First-principles data

Ga2TeSe (P3m1) (P3m1 ordered phase, 17% dissimilar pairs) was studied in PET-OMat-S (machine-learned potential) (remark: doubtful: it includes the strain energy of another functional's geometry), where its ΔE relative to the P3m1 ordered structure (0% unlike pairs) equals -1.009 meV atom⁻¹.